Computed values

The (11-20) surface of La6NbO12 (R-3) (10.2 Å film) was studied in r2SCAN+D3(BJ)-ATM, where its density of states within about 0.2 eV of the Fermi energy equals 0.841 states/eV per atom.

Cs₂BaSn₂S₄ (C2/m) was studied in HISS, where its calculated direct band gap equals 1.673 eV and its hole effective mass (harmonic mean over directions) equals 0.621 m_e.